According to HSE06 hybrid DFT, KNbMo₂Se₆ (P6̄2m, hexagonal) has a computed energy gap of 1.36 eV.

According to r2SCAN+rVV10, Be₃SiPS₂Cl₃ (I2₁2₁2₁, orthorhombic) has a computed energy gap of 3.19 eV.

According to DFT-LDA, La₇Hf (Fm3̄m, cubic) has a computed energy gap of 0.00 eV.

At the HSEsol level, Bi₂Sb₂F₁₅ (P1, triclinic) shows a computed energy gap of 5.22 eV.

At the HSE06 hybrid DFT level, CaSn₃F₁₂ (P1̄, triclinic) shows a computed energy gap of 4.91 eV.

At the HSEsol level, NaAlC (P4/nmm, tetragonal) shows a computed energy gap of 2.86 eV.

According to HSE06 hybrid DFT, BeGaAl₂GeN₅ (Cmc2₁, orthorhombic) has a computed energy gap of 3.98 eV.

According to r2SCAN meta-GGA, LiTa₅O₁₃ (Pmc2₁, orthorhombic) has a computed energy gap of 2.93 eV.

According to DD-r2SCANH with spin-orbit coupling, Ba8Ga4HfTiTe2O24 (C2/m) has a computed energy gap of 3.66 eV.

According to r2SCAN meta-GGA, NbRuSi₂ (Pbam, orthorhombic) has a computed energy gap of 0.00 eV.

At the HSE06 hybrid DFT level, La8Ge5Se (I-4) shows a computed energy gap of 0.00 eV.

According to r2SCAN+rVV10, KHg2I (Cmcm) has a computed energy gap of 0.65 eV.

According to HSE06 hybrid DFT, Cu₂Ga₂Si₃P₄S₄ (P4̄, tetragonal) has a computed energy gap of 2.09 eV.

At the G0W0 with spin-orbit coupling level, Mg₄PoSe₃ (Pmn2₁, orthorhombic) shows a computed energy gap of 3.40 eV.

At the DD-r2SCANH with spin-orbit coupling level, GaAl₃Ge₄As₄O₂₄ (Pmm2, orthorhombic) shows a computed energy gap of 5.10 eV.

At the r2SCAN+rVV10 level, CsSc₃Te₅ (Pnma, orthorhombic) shows a computed energy gap of 0.59 eV.

According to r2SCAN+rVV10, BaLa₂O₄ (Cmc2₁, orthorhombic) has a computed energy gap of 3.19 eV.

According to r2SCAN+rVV10, In₄Al₅Sb₉ (I4̄m2, tetragonal) has a computed energy gap of 1.13 eV.

At the r2SCAN meta-GGA level, Ca2MnTiO6 (P21/c) shows a computed energy gap of 1.41 eV.

According to HSE06 hybrid DFT, CdCN₂ (I4̄2d, tetragonal) has a computed energy gap of 3.78 eV.

At the r2SCAN meta-GGA level, EuCo₂B₂ (I4/mmm, tetragonal) shows a computed energy gap of 0.00 eV.

According to HSE06 hybrid DFT, Na₂₅ZrNb₇O₃₂ (P1, triclinic) has a computed energy gap of 5.23 eV.

According to HSE06 hybrid DFT, K2La(NO3)5·2H2O (Fdd2) has a computed energy gap of 5.62 eV.

According to r2SCAN meta-GGA, θ-CuAl₂ (I4/mcm, tetragonal) has a computed energy gap of 0.00 eV. As measured, it has a band gap of 0 eV (Al2Cu type, a metal, no gap).